Simulation summary

Calculations on a C atom (bonded to 2 H, N and C; one of 2 alike) of intact adsorbed SiH3(NEt2) on clean (100) surface of silicon with p(2×2) ordering of buckled dimers (coverage 0.85 per nm²) with r2SCAN ΔSCF on r2SCAN+rVV10 geometries (remark: its lab check passed, but had no case like this; at best metastable, as a reacted form is lower) yield a C 1s BE (vs. E_vac of the adsorbate-free surface, one-point calibration to experiment) of 290.97 eV.
Calculations on an O atom (bonded to 2 Ga and 1 Zn; to 1 In and 2 Ga without the defect; 3.17 Å from the defect) at an O vacancy holding two H (charge 0; as two H on metals; the missing O was bonded to 2 In and 2 Zn; nearest metals In at 2.2 Å, In at 2.2 Å, Zn at 2.6 Å, Zn at 3.1 Å and In at 3.7 Å) in amorphous In-Ga-Zn oxide (In:Ga:Zn = 2:1:2) with HSE06 on r2SCAN geometries (remark: such values missed their lab check; a learned potential made the glass) yield a C_Q(¹⁷O) of 4.40 MHz.